First-principles data

When tricarbonyl(1,3-cyclohexadiene)ruthenium adsorbed on a-SiO₂ slab with 4.1 surface OH per nm² (1.45 nm² of surface per supercell) is calculated with optB88-vdW//r2SCAN+rVV10 (remark: not checked against measurements; one patch of a glass that a learned potential made; the slab has a lower form), the E_ads of the molecule (negative = bound) is -1.17 eV.
When MoOF4 adsorbed on a full inhibitor layer of acetic acid (bound by AcOH + NH2* → C2H3O2* + NH3; 4.3 per nm²) on amorphous Si₃N₄ with 4.3×10¹⁴ cm⁻² NH₂ and 4.3×10¹⁴ cm⁻² NH (1.16 nm² of surface per supercell) is calculated with optB88-vdW//r2SCAN+rVV10 (remark: not checked against measurements; one patch of a glass that a learned potential made; the slab has a lower form), the E_ads of the molecule (negative = bound) is -1.29 eV.
We ran r2SCAN+rVV10 on MoCl5 adsorbed on Ru(0001) surface with a full monolayer of hydrogen adsorbed at fcc sites (1.01 nm² of surface per supercell) (remark: not checked against measurements; crowded by its periodic images; the adsorbed molecule is an ion) and found that its E_ads of the molecule (negative = bound) is -0.83 eV.
When NH3 adsorbed on a full inhibitor layer of acetylacetone (enol) (bound by Hacac → C5H7O2* + ½ H2; 2.7 per nm²) on bare W(110) (1.48 nm² cell) is calculated with rev-vdW-DF2//r2SCAN+rVV10 (remark: r2SCAN+rVV10 missed its lab check on layers' densities and losses), the E_ads of the molecule (negative = bound) is -0.36 eV.